Calculated properties

[harmonic transition-state theory on rev-vdW-DF2] CH3CH(CH3)OH(a) → CH3CH(CH3)O(a) + H(a) on the Mo(110) surface with a preadsorbed fluorine density of 10.7 atoms/nm², surface cell area 1.12 nm² (remark: this method missed its lab check on clean surfaces' barriers; the layer has a lower arrangement that the search missed; the barrier may be too high, as the path starts above the reactants' lowest state; any barrier to entering the layer is left out; may be too fast, as any rise to the separated fragments isn't counted): log10 γ (reaction probability per gas-phase collision with the surface, no blocking by the layer, 300 °C) = 0.0
[r2SCAN+rVV10//rev-vdW-DF2] dissociation of adsorbed Al(N(CH3)2)3Cl into adsorbed Al(N(CH3)2)3 and Cl on Al-terminated NiAl(100) (remark: this method puts whole depositions too far uphill): ΔEr (each adsorbed species calculated separately) = -0.17 eV
[LAK on r2SCAN geometries] amorphous indium-zinc oxide (2:1 In:Zn), O atom (bonded to 2 In and 1 Zn; to 3 In and 1 Zn without the defect; 3.92 Å from the defect) at interstitial H (charge +1; as a hydroxyl; nearest metals Zn at 2.3 Å, Zn at 2.4 Å, In at 2.7 Å, Zn at 2.9 Å and In at 2.9 Å) (remark: such values missed their lab check; a learned potential made the glass): ¹⁷O NMR quadrupolar coupling parameter C_Q = 2.40 MHz
[PBEsol] Si0.5Ge0.5(100), with OH on each dimer's Si and H on its Ge, on alternate sides of the row, band of the O-H stretch of OH bonded to Si (2 modes per cell) at the reacting site before the step O-H* + Hf(NMe2)4 → O-Hf(NMe2)3* + HNMe2, 1.2 nm² cell (remark: one random arrangement of the alloy): average length of the stretching bonds = 0.973 Å